Se_S–V_S complex with the vacancy across the layer in free-standing monolayer 2H-WS2
functional: DFT-HSE06
remark: not checked against measurements
neutral defect formation energy (solid selenium and α-sulfur references): 3.52 eV

HfO2:La,Ta (6.25 and 6.25 cat%, respectively) in the monoclinic P21/c phase, polar-phase (001) in-plane lattice, ε∥ = +2%, this phase in its lowest-energy epitaxial orientation, single quasirandom Hf28La2Ta2O64 supercell
functional: HSE06 on r²SCAN+rVV10 geometries
remark: not checked against measurements
ΔE vs. polar Pca21 film: -76.6 meV per formula unit

(-111) surface of monoclinic HfO2, originally clean, then dosed with 10.7 HBr per nm², recoil ejection of H3O from the surface, non-covalently held H3O, kicked as one body along the outward normal with 6.125 eV, O depth 1.57 Å from the topmost atom, 1.31 nm² cell, 0 K, one trajectory
functional: r²SCAN molecular dynamics
restoring force on the H3O group at t = 6.71 fs: 0.95 eV/Å
restoring force on the H3O group at t = 13.71 fs: 0.95 eV/Å
restoring force on the H3O group at t = 20.67 fs: 0.43 eV/Å
restoring force on the H3O group at t = 27.59 fs: 0.60 eV/Å
restoring force on the H3O group at t = 34.38 fs: 0.83 eV/Å
restoring force on the H3O group at t = 42.41 fs: 0.78 eV/Å

w-Zn0.67Mg0.33O:Sr with Sr at 16.7% of cation sites, relaxed lattice parameters and positions (zero stress), one Zn24Mg16Sr8O48 SQS, no configurational averaging
functional: r²SCAN+rVV10
remark: not checked against measurements
low-frequency dielectric constant for E ⊥ c, clamped cell: 8.12
static dielectric constant along c at fixed strain: 8.92

TiN(111) with a full layer of NH in place of the next N layer, band of the N-H stretch of hydrogen-bonded NH bonded to three Ti (2 modes per cell) at the reacting site after the step N-H* + MoO2Cl2 → N-MoO2Cl* + HCl, simulation cell of 0.9 nm²
functional: r²SCAN+rVV10
remark: such values missed their lab check in r2SCAN+rVV10; an idealized termination; the product may have lower forms; rough for a hydrogen-bonded group
anharmonic wavenumber estimated from a Morse potential: 3279 1/cm

melt-quenched amorphous InGaZnO4 (quench rate 270 K/ps), O atom (neighbours Ga at 1.85 Å (which has 4 O), Ga at 2.01 Å (5 O), In at 2.08 Å (5 O)), pristine, quenched model 8, 1 eV broadening, energies calibrated against the measured ZnO peak
functional: r²SCAN with a full core hole
remark: such values missed their lab check; a learned potential made the glass
O K-edge absorption onset at a cross section of 0.25 Mb: 532.25 eV
O K-edge XAS intensity-weighted average energy (IWAE, 528–548 eV): 538.42 eV
O K-edge NEXAFS peak position (1st of 2): 534.5 eV
energy of the 2nd of 2 maxima in the oxygen K-edge X-ray absorption spectrum: 541.6 eV

initially bare Cu(111), then modified (added H: 18.2 per nm²), recoil ejection of CuH from the surface, kick along the outward normal to the group CuH as a whole with ligands that it shared with its neighbours, which has 9 Cu-Cu, 2 Cu-H and 2 H-Cu bonds to the surface and whose Cu lies 0.85 Å below the highest atom, 0.66 nm² cell at 0 K
functional: DFT-r2SCAN
remark: this method missed its lab check on differences between elements' cohesive energies
frozen-fragment dissociation energy for loss of neutral CuH: 4.85 eV

α-GaN, pair made of a F atom occupying a N lattice site and a F atom occupying a N lattice site (F(N)–F(N)), charge +1, spin 1/2, about C1 symmetry, nucleus: Ga with 3 N at 1.93 to 1.96 Å, 3.09 Å from the atom with the most spin
functional: PBEsol on HSE06 geometries
remark: this charge is never the stable one
⁶⁹Ga quadrupole coupling constant: 46.4 MHz
atomic spin population (Voronoi partitioning): 0.123 electrons

polar orthorhombic (Pca21) ZrO2, (011)-oriented layer strained biaxially by -1%, whole-crystal polarization flip by way of the tetragonal polymorph
functional: r²SCAN+rVV10
transition-state cell volume normalized per cation site: 33.69 Å³
calculated Eg (at the transition state): 4.7 eV

clean Ge(001)-2×1, reaction BH3(g) → BH2* + H* (dissociative adsorption; BH2 goes to the Ge atom and H to the Sn atom) at neighbouring atoms of two dimers in one row (bare Ge and bare Sn), 2.56 nm² cell
functional: r²SCAN+rVV10
remark: not checked against measurements
overall reaction energy, from the separated reactants to the product: -0.88 eV

CoCp2 adsorbed on hydroxylated bixbyite Y2O3(111), with 3.1 bridging OH per nm², coverage 0.52 per nm², intact
functional: r²SCAN+rVV10
net QTAIM charge of the adsorbate: -0.02 e
adsorbate-induced shift of the vacuum level: -0.17 eV
size of the Hirshfeld-partitioned spin moment on the adsorbed species: 0.97 Bohr magnetons

HfO2 (polar orthorhombic, No. 29) doped with Al and W on 12.5% and 6.25% of the cation sites respectively, zero stress, single Hf26Al4W2O64 SQS, homogeneous polarization switching via Pbcm, O ions crossing the cation planes
functional: r²SCAN+rVV10
transition-state cell volume normalized per cation site: 31.56 Å³
calculated Eg (at the transition state): 2.2 eV

reaction [Cr(H3SiO4)(H2O)5]²⁺ + H3SiO4⁻ ⇌ [Cr(H3SiO4)2(H2O)4]⁺ + H2O in aqueous solution, ligand, in any protonation state: silicate
functional: LC-ωPBE-D3(BJ)/SMD//B3LYP-D4 with no outer waters
remark: the same calculation in ωB97M-V/SMD missed its lab check; the method's mean absolute error on like measurements is 10.4 log units
base-10 logarithm of the binding constant K at 25 °C: 18.7

amorphous InGaZnO_x (In/Ga/Zn molar ratio 5/1/6), O atom (bonded to 1 In and 3 Zn; 3.33 Å from the defect) at an O vacancy with one H 3.3 Å away (charge -1; as H on metal; the missing O was bonded to 2 In and 2 Zn; the metals nearest to the vacant site are In at 1.6 Å, Zn at 1.8 Å, Zn at 2.0 Å, Zn at 2.3 Å and Zn at 3.6 Å)
functional: DFT-r2SCAN
remark: not checked against measurements; a learned potential made the glass; it may ionize in a larger cell; metals trap two of the electrons, and in HSE06 such forms are almost never as stable as charge +1; without the cell's charged background, about 0.2 eV higher per unit of positive charge; with the core hole its sign may differ
initial-state O 1s binding energy relative to the average for oxygen in the defect-free film: -0.11 eV
O 1s binding energy shift without final-state effects, relative to the same atom in the absence of the defect: -0.11 eV

gaseous CF2I, name: difluoroiodomethyl radical
functional: G0W0@ωB97X-D3(BJ)//ωB97X-D3(BJ)
remark: not checked against measurements
electron binding energy of occupied level 13, numbered downward from the highest with degenerate levels taken together: 23.5 eV
electron binding energy of occupied level 14, numbered downward from the highest with degenerate levels taken together: 23.9 eV
electron binding energy of occupied level 15, numbered downward from the highest with degenerate levels taken together: 38.5 eV
electron binding energy of occupied level 16, numbered downward from the highest with degenerate levels taken together: 40.3 eV

the reaction CHCNH* → CCNH* + H* on Pt(111)
functional: optB88-vdW//rev-vdW-DF2
remark: the same calculation in rev-vdW-DF2 missed its lab check
Ea from the adsorbed reactant: 0.96 eV

wurtzite AlN (P63mc), Cr on Al's site, net spin 2 μB at charge +1 and 3 μB at charge 0
functional: DFT-HSE06
configuration-coordinate difference ΔQ between the q = +1 and q = 0 equilibrium geometries: 1.06 amu^½ Å
largest atom displacement on changing charge state, +1/0: 0.14 Å

bare InP(110), reaction H2S → SH* + H* (dissociative adsorption), 1.47 nm² cell
functional: transition-state theory on HSE06-D3(BJ)//r²SCAN+rVV10
remark: r2SCAN+rVV10 missed its lab check on barriers
log10(rate/s⁻¹) per free site from the gas at 1 Torr, 200 °C: 2.9
log10(rate/s⁻¹) per free site from the gas at 1 Torr, 300 °C: 2.8
log10(rate/s⁻¹) per free site from the gas at 1 Torr, 400 °C: 2.8
common logarithm of the rate constant in s⁻¹ for the adsorbed reactant to cross the barrier at 100 °C: 1.4
common logarithm of the rate constant in s⁻¹ for the adsorbed reactant to cross the barrier at 200 °C: 3.8
common logarithm of the rate constant in s⁻¹ for the adsorbed reactant to cross the barrier at 300 °C: 5.4

SiC (P63mc), P on C's site at the Si core of the Frank partial of vacancy type, 4H polytype, Burgers vector 1/4[0001], line along ⟨11-20⟩, fault plane (0001), lowest core structure found, one defect per 12.3 Å of line
functional: DFT-r2SCAN
remark: this method missed its lab check in Si
Eb to the dislocation (q = +1, Eb > 0 attractive): 2.18 eV

α-cristobalite SiO2(101) surface with 4.9 single silanol groups per nm², band of the O-H stretch of weakly hydrogen-bonded OH bonded to Si (the lower in wavenumber of 2 such; 2 modes per cell) at the reacting site before the step O-HfCl3* + Me2NNH2 → O-HfCl2(NHNMe2)* + HCl (earlier: HfCl4 binds at O-H and loses Cl as HCl), simulation cell of 1.6 nm²
functional: r²SCAN+rVV10
remark: such values missed their lab check in r2SCAN+rVV10
ω_harm (intensity-weighted mean): 3711 1/cm
harmonic frequency with H replaced by D: 2703 1/cm

gaseous Mn(OH)(hfac), name: (hexafluoroacetylacetonato)(hydroxo)manganese
functional: ωB97M-V//ωB97X-D3(BJ)
remark: spin-contaminated
weight of C-centered 2p orbitals in the relaxed anion's excess-electron orbital: 62 %
weight of O-centered 2p orbitals in the relaxed anion's excess-electron orbital: 24 %
weight of Mn-centered 3d orbitals in the relaxed anion's excess-electron orbital: 5 %
weight of F-centered 2p orbitals in the relaxed anion's excess-electron orbital: 4 %
excess-electron MO fraction outside the free atoms' occupied AO shells (optimized anion): 4 %
RMS radius of the excess-electron orbital in the relaxed anion: 2.0 Å

the reactant complex of the gas-phase ligand exchange PtF6 + Ga(CH3)3 → Pt(CH3)F5 + Ga(CH3)2F, triplet
functional: ωB97X-D3(BJ)
molar entropy at 298 K and 1 bar referenced to the isolated reactants: -133.3 J/(mol K)
additional inter-reactant F–Ga bond distance: 2.19 Å
Mayer bond index of the additional F–Ga bond joining the two reactants: 0.24
overall charge on the first reactant's atoms by Hirshfeld (stockholder) partitioning: -0.37 e
fragment spin population of reactant 1: 1.01

rutile MgF2, interstitial Ag atom (Ag(i))
functional: DD-RSH-CAM
remark: a lower state may be missing; the guest may have taken a host atom's site; this method missed its lab check on levels
zero-phonon transition energy for electron capture by the q = +2 defect: 8.99 eV
structural relaxation energy after a defect of charge +2 captures an electron: 2.17 eV
average phonon energy ⟨ħω⟩ for electron trapping at a defect of charge +2: 61 meV
S (Huang–Rhys, lower bound) for e⁻ capture at q = +2: 35.4
classical electron capture barrier for charge state +2: 5.37 eV
PL peak position for radiative electron capture by the +2 charge state: 6.82 eV

Co replacing Sc at the Σ = 3 (112)[1-10] symmetrical tilt grain boundary in Cu3Au-type Al3Sc, number of solute atoms per unit GB area = 0.61 nm⁻²
functional: r²SCAN + Landauer transport
remark: this method missed its lab check on pure metals' clean boundaries; may not be converged
change in specific resistance relative to the clean grain boundary: 0.16 fΩ m²
ASR (area-specific resistance): 1.94 fΩ m²
mean electron reflection probability: 52.2 %
specific Landauer conductance (per unit area): 0.2689 ×10¹⁵ S/m²